## Sr3GeO [Pnma], (100) slab, terminated by 2 Sr, with Ge beneath, from the bulk band edges
r²SCAN+rVV10 results
conduction band minimum below the vacuum level: 1.3 eV

## PbZrO3 [Amm2], (100) slab, ZrO2-terminated, with PbO beneath, from the bulk band edges
r²SCAN results
conduction band minimum below the vacuum level: 1.7 eV